compound	symmetry	case	theory	calculated VBM–CBM gap [eV]
ordered Hg0.4Cd0.6Te	R3m	+2% biaxial strain parallel to (11-20)	PBEsol	0.0
In5Ga2As7	R3m	-	SG4	0.0
Ti2FePdBi2	I-42d	pressure: 2.5 GPa	M11-L	0.7
TaW3SSe7	P3m1	-1.5% uniaxial strain along [11-20], other dimensions held	r2SCAN+rVV10	0.0
Ba2ZrS2Te2	I4/mmm	ε_[001] = +3%, uniaxial	HSE06	0.7
C3H6CrN2O6	P21/m	-0.75% biaxial strain parallel to (001)	HSE06	2.8
LaTa2Ge2	I4/mmm	+1.5% biaxial strain parallel to (100)	HSE06	0.0
W2MoS4Te2	Cm	ε_[010] = -1%, uniaxial	HSE06+D3(BJ)	1.3